Simulation summary

Formula & Symmetry & Case & Theory & Remark & a$_{iso}$(⁹¹Zr) [MHz] \\
\hline
monoclinic ZrO2 & P21/c & Si on Zr's site next to interstitial O, charge -1, spin 1/2, about C1 symmetry, nucleus: Zr with 8 O at 2.07 to 2.40 Å, 2.26 Å from the atom with the most spin & PBEsol on HSE06 geometries & this charge is never the stable one; the isotropic part is numerically unsure by about 3 MHz; the isotropic part lacks core polarization & 9.48 \\